First-principles data

B adatom defect in free-standing monolayer MoSe2 (2H phase) by hybrid DFT (HSE06) → lowest-energy charge state for a mid-gap Fermi level 0.00 e, maximum stable defect charge q_max 1 e, minimum stable charge state -1 e
Se site substituted by CH in free-standing 2D 1T-ZrSe2 by hybrid DFT (HSE06) → lowest-energy charge state for a mid-gap Fermi level -1 e, maximum stable defect charge q_max 1 e, minimum stable charge state -1 e
substitutional Ag on the Mo site in freestanding 2H-MoTe2 monolayer by hybrid DFT (HSE06) → lowest-energy charge state for a mid-gap Fermi level 0.00 e, maximum stable defect charge q_max 1 e, minimum stable charge state -1 e
an adatom of Cl on free-standing monolayer WSe2 (2H) under 2% biaxial compression by hybrid DFT (HSE06) → lowest-energy charge state for a mid-gap Fermi level -1 e, maximum stable defect charge q_max 0.00 e, minimum stable charge state -1 e